DFT results

a free-standing (110) film of 2 cation layers cut from tetragonal (P42/nmc) HfO2, indexed on a 3.6 × 3.6 × 5.2 Å cell, in-plane lattice relaxed, with areas as cut, bare, held to its symmetry; r2SCAN+rVV10 (remark: not checked against measurements; the film left that phase as it relaxed, and what it became depends on the search); mean nearest-neighbor cation–anion distance in cation layer 1 from the surface (two-face average): 2.160 Å
vacuum-separated ZrO2 (-101) slab containing 16 cation layers and constructed from the monoclinic structure (space group P21/c), clean surface; r2SCAN+rVV10 (remark: not checked against measurements); mean nearest-neighbor cation–anion distance in cation layer 1 from the surface (two-face average): 2.045 Å; mean nearest-neighbor cation–anion distance in cation layer 2 from the surface (two-face average): 2.140 Å; mean nearest-neighbor cation–anion distance in cation layer 3 from the surface (two-face average): 2.162 Å; mean nearest-neighbor cation–anion distance in cation layer 4 from the surface (two-face average): 2.142 Å; mean nearest-neighbor cation–anion distance in cation layer 5 from the surface (two-face average): 2.143 Å; mean nearest-neighbor cation–anion distance in cation layer 6 from the surface (two-face average): 2.144 Å
t-Hf0.5Zr0.5O2 (110) slab in vacuum (P42/nmc, 6 cation layers), indices in the a, b, c = 3.6, 3.6, 5.2 Å setting, Hf/Zr alternating plane by plane, after adsorption of 1 HF per side per 26 Å² cell; r2SCAN+rVV10 (remark: not checked against measurements; it may have no barrier to the lower form; only metastable); mean nearest-neighbor cation–anion distance in cation layer 1 from the surface (two-face average): 2.114 Å; mean nearest-neighbor cation–anion distance in cation layer 2 from the surface (two-face average): 2.170 Å; mean nearest-neighbor cation–anion distance in cation layer 3 from the surface (two-face average): 2.151 Å